DFT results

Calculations on C5H4Br2OS2 (C2/c) with DD-r2SCANH+SOC yield a theoretical band gap Eg of 4.67 eV.

Calculations on α-CF4 (C2/c) with r²SCAN yield a theoretical band gap Eg of 10.28 eV.